Q: What does HSE give for Li<sub>4</sub>AlCr<sub>3</sub>O<sub>8</sub> (space group P2/m, monoclinic)?
A: The maximum absolute site-projected moment within Cr spheres is 2.44 Bohr magnetons.

Task: estimate the r²SCAN result for BaMg (space group Imma).
Answer: E<sub>f</sub> -0.03 eV per atom